1. amorphous GeSe2, reaction Ge-Se + HF → Ge-F + H-Se of one molecule with one Ge-Se bond, at one 2.37 Å bond picked as typical, with the attacked Ge bonded to 4 Se, and the leaving Se to 2 Ge at an angle of 98° to the bond: PBE0-D3(BJ) on r2SCAN+rVV10 geometries (remark: a learned potential made the glass; the highest of 2 saddles) calculated zone-center band gap of the transition-state supercell 2.24 eV
2. amorphous GeSe, reaction Ge-Ge + HCl → Ge-Cl + H-Ge of one molecule with one Ge-Ge bond, at one 2.58 Å bond picked for a low transition state, with the attacked Ge bonded to 3 Se and 1 Ge, and the leaving Ge to 1 Se and 2 Ge at angles of 93° and 97° to the bond: PBE0-D3(BJ) on r2SCAN+rVV10 geometries (remark: a learned potential made the glass) calculated E_LUMO − E_HOMO at Γ for the starting cell without the molecule 1.97 eV, calculated Γ-point electronic gap of the cell in the initial state (molecule in place, not yet reacted) 1.97 eV
3. SiOₓ glass (x = 1.5, simulated as Si₄₄O₆₆), reaction Si-O + NH3 → Si-NH2 + H-O of one molecule with one Si-O bond, for one representative 1.61 Å Si–O bond, attacked Si coordinated by 4 O, leaving O by 2 Si, Si–O–Si angle 165°: PBE0-D3(BJ) on r2SCAN+rVV10 geometries (remark: the glass is a bond-switching model) calculated E_LUMO − E_HOMO at Γ for the starting cell without the molecule 4.58 eV, calculated Γ-point electronic gap of the cell in the initial state (molecule in place, not yet reacted) 4.31 eV, calculated zone-center band gap of the transition-state supercell 4.55 eV, calculated Γ-point band gap of the product supercell 4.40 eV
4. organosilicate glass (SiCOH) with CH3/Si = 1/3 (Si₃₀C₁₀O₅₅H₃₀ model), reaction Si-CH3 + CH3OH → Si-OCH3 + CH4 of one molecule with one Si-CH3 bond, attack at the Si of one SiO3C1 unit, 1.83 Å bond picked for low saddle-point energy, leaving C attached to 3 H and 1 Si at 108°, 112° and 113° to this bond: PBE0-D3(BJ) on r2SCAN+rVV10 geometries (remark: the glass is a bond-switching model) calculated E_LUMO − E_HOMO at Γ for the starting cell without the molecule 7.95 eV, calculated Γ-point electronic gap of the cell in the initial state (molecule in place, not yet reacted) 7.04 eV, calculated zone-center band gap of the transition-state supercell 7.09 eV, calculated Γ-point band gap of the product supercell 7.72 eV
5. glassy Ta₃N₅, reaction Ta-N + NH3 → Ta-NH2 + H-N of one molecule with one Ta-N bond, reaction at one typical 2.06 Å bond, where the attacked Ta has 5 N ligands and the departing N binds 4 Ta at 100°, 112° and 134° to that bond: PBE0-D3(BJ) on r2SCAN+rVV10 geometries (remark: a learned potential made the glass; the attacked bond doesn't fully break) calculated zone-center band gap of the transition-state supercell 3.04 eV, calculated Γ-point band gap of the product supercell 2.99 eV
6. amorphous InGaZnO4, reaction Zn-O + H2S → Zn-SH + H-O of one molecule with one Zn-O bond, at one 1.92 Å bond picked as typical, with the attacked Zn bonded to 4 O, and the leaving O to 1 Ga, 1 Zn and 1 In at angles of 110° and 113° to the bond: PBE0-D3(BJ) on r2SCAN+rVV10 geometries (remark: a learned potential made the glass) calculated E_LUMO − E_HOMO at Γ for the starting cell without the molecule 3.24 eV, calculated Γ-point electronic gap of the cell in the initial state (molecule in place, not yet reacted) 2.68 eV, calculated zone-center band gap of the transition-state supercell 2.62 eV, calculated Γ-point band gap of the product supercell 3.24 eV
7. glassy SrTiO₃, reaction Sr-O + H2 → Sr-H + H-O of one molecule with one Sr-O bond, low-product bond of 2.47 Å, the attacked Sr in 8-fold O coordination, the leaving O linked to 1 Ti and 2 Sr at 102° and 117° to the bond: r2SCAN+rVV10 (remark: a learned potential made the glass) calculated E_LUMO − E_HOMO at Γ for the starting cell without the molecule 3.64 eV, calculated Γ-point electronic gap of the cell in the initial state (molecule in place, not yet reacted) 3.63 eV
8. glassy Y₂Si₂O₇, reaction Si-O + NH3 → Si-NH2 + H-O of one molecule with one Si-O bond, one site chosen for a low-lying TS, bond length 1.61 Å, attacked Si neighbors: 4 O, leaving O neighbors: 1 Si + 2 Y, angles to the bond: 120°, 130°: r2SCAN+rVV10 (remark: a learned potential made the glass; the attacked bond doesn't fully break; a higher saddle may lie on the way) calculated zone-center band gap of the transition-state supercell 4.72 eV
9. glassy HfSiO₄, reaction Si-O + CH3OH → Si-OCH3 + H-O of one molecule with one Si-O bond, single site chosen for a low-energy product: bond length 1.59 Å, Si under attack bound to 4 O, departing O bound to 1 Si and 1 Hf with a bond angle of 103°: PBE0-D3(BJ) on r2SCAN+rVV10 geometries (remark: a learned potential made the glass) calculated E_LUMO − E_HOMO at Γ for the starting cell without the molecule 6.71 eV, calculated Γ-point electronic gap of the cell in the initial state (molecule in place, not yet reacted) 6.63 eV, calculated Γ-point band gap of the product supercell 6.68 eV
10. amorphous La2O3, reaction La-O + CH3OH → La-OCH3 + H-O of one molecule with one La-O bond, at one 2.36 Å bond picked for a low transition state, with the attacked La bonded to 6 O, and the leaving O to 4 La at angles of 98°, 102° and 103° to the bond: PBE0-D3(BJ) on r2SCAN+rVV10 geometries (remark: a learned potential made the glass; the molecule falls apart with no barrier; the attacked bond doesn't fully break) calculated Γ-point band gap of the product supercell 5.43 eV
11. glassy Ga₂O₃, reaction Ga-O + HF → Ga-F + H-O of one molecule with one Ga-O bond, for one representative 1.9 Å Ga–O bond, attacked Ga coordinated by 4 O, leaving O by 3 Ga, at 101° and 137° to the breaking bond: PBE0-D3(BJ) on r2SCAN+rVV10 geometries (remark: a learned potential made the glass) calculated E_LUMO − E_HOMO at Γ for the starting cell without the molecule 4.52 eV
12. amorphous HfO2, reaction Hf-O + H2S → Hf-SH + H-O of one molecule with one Hf-O bond, at one 2.28 Å bond picked as typical, with the attacked Hf bonded to 8 O, and the leaving O to 4 Hf at angles of 90°, 97° and 100° to the bond: PBE0-D3(BJ) on r2SCAN+rVV10 geometries (remark: a learned potential made the glass) calculated E_LUMO − E_HOMO at Γ for the starting cell without the molecule 6.33 eV
13. glassy Si₄O₅N₂, reaction Si-O + HBr → Si-Br + H-O of one molecule with one Si-O bond, scission of a representative 1.66 Å bond, with 3 O and 1 N around the attacked silicon and 2 Si subtending 93° at the leaving oxygen: PBE0-D3(BJ) on r2SCAN+rVV10 geometries (remark: a learned potential made the glass; the attacked bond doesn't fully break) calculated zone-center band gap of the transition-state supercell 5.85 eV, calculated Γ-point band gap of the product supercell 5.82 eV
14. glassy CaMgSi₂O₆, reaction Si-O + HF → Si-F + H-O of one molecule with one Si-O bond, one site chosen for a low-lying TS, bond length 1.6 Å, attacked Si neighbors: 4 O, leaving O neighbors: 1 Si + 2 Ca, angles to the bond: 94°, 134°: PBE0-D3(BJ) on r2SCAN+rVV10 geometries (remark: a learned potential made the glass; the attacked bond doesn't fully break) calculated zone-center band gap of the transition-state supercell 6.45 eV, calculated Γ-point band gap of the product supercell 6.44 eV
15. glassy MgSiO₃, reaction Si-O + H2 → Si-H + H-O of one molecule with one Si-O bond, local environment of one typical 1.73 Å bond: 4 O around the attacked Si, 2 Si and 1 Mg around the leaving O, whose remaining bonds make 94° and 158° with that bond: PBE0-D3(BJ) on r2SCAN+rVV10 geometries (remark: a learned potential made the glass; a higher saddle may lie on the way) calculated zone-center band gap of the transition-state supercell 6.30 eV
16. glassy Hf₂Si₂O₅N₂, reaction Si-N + HCl → Si-Cl + H-N of one molecule with one Si-N bond, N bound to 3 Si is displaced from Si with 2 O and 2 N ligands, at a single representative 1.72 Å bond forming Si–N–Si angles of 109° and 128°: r2SCAN+rVV10 (remark: a learned potential made the glass; the attacked bond doesn't fully break) calculated zone-center band gap of the transition-state supercell 3.37 eV, calculated Γ-point band gap of the product supercell 3.32 eV